Simulation summary

When H diffusing along the (101̄1)[12̄10] STGB of hcp Ti is calculated with RPBE (remark: the same calculation in r2SCAN missed its lab check), the energy of substitutional H above the most favourable H configuration there is 1.14 eV and the energy of interstitial H above the most favourable H configuration there is 0.00 eV.